Computed values

compound; case; theory; remark; reaction barrier referenced to the separately adsorbed reactants [eV]
reaction Ir(MeCp)(cod)* + O* → Ir(cyclo[CCH2CH2CHCHCH2CH2CH])(MeCp)* + OH* on Ir(111) precovered with 5.0 O per nm²; 1.61 nm² cell, cod: 1,5-cyclooctadiene; rev-vdW-DF2; this method missed its lab check on clean surfaces' barriers; 1.09